First-principles data

formula & symmetry & system & method & remark & result \\
\hline
monoclinic Co$_2$Ni$_2$Si$_3$Ge & #6 & - & MACE-MPA-0 (machine-learned potential) & - & shear modulus (Hill average) 82.59 GPa; Young's modulus (Hill average) 213.7 GPa; highest zone-centre vibration of the computed cell 364.0 cm⁻¹; Poisson's ratio (Hill average) 0.294; longitudinal speed of sound in a polycrystal 6.507 km/s; transverse speed of sound in a polycrystal 3.516 km/s \\
tetragonal HfTiH$_4$ & #129 & superlattice with a 2 + 2 repeat & MACE-MPA-0 (machine-learned potential) & doubtful: it relaxed to a cell whose proportions differ from the given one's by over 8% & shear modulus (Hill average) 58.35 GPa; Young's modulus (Hill average) 156.9 GPa; Poisson's ratio (Hill average) 0.345; longitudinal speed of sound in a polycrystal 5.550 km/s; transverse speed of sound in a polycrystal 2.702 km/s; elastic Debye temperature 452.3 K \\
Co3SiGe & P3m1 & 2 + 2 superlattice & PET-OMat-S (machine-learned potential) & - & shear modulus (Hill average) 59.32 GPa; Young's modulus (Hill average) 159.9 GPa; Poisson's ratio (Hill average) 0.348; longitudinal speed of sound in a polycrystal 5.862 km/s; transverse speed of sound in a polycrystal 2.830 km/s; elastic Debye temperature 408.7 K \\
MgCdO2 & P-4m2 & - & SevenNet-0 (machine-learned potential) & - & shear modulus (Hill average) 30.02 GPa; Young's modulus (Hill average) 82.03 GPa; elastic constant C11 155.8 GPa; elastic constant C12 56.15 GPa; elastic constant C13 92.73 GPa; elastic constant C33 125.5 GPa \\